With RPBE ΔSCF on r2SCAN+rVV10 geometries, we obtain for a surface Ru atom (bonded to O and 9 Ru, and to F of the adsorbate; 1.1 Å below the adsorbate-free surface's top heavy atom; one of 2 alike) beside reacted hexafluorobutadiene (split into F (on Ru) and C4F5 (on O and Ru)) on Ru(0001) slab with an ordered (2×2) overlayer of O adatoms in threefold hcp positions (¼ monolayer) (coverage = 0.99/nm2) (remark: its lab check passed, but had no case like this; other products may be lower) a Ru 3d5/2 binding energy (referenced to the Fermi level, calibrated to one measured line) of 280.21 eV and a Ru 3d5/2 BE shift from the substrate signal of 0.21 eV.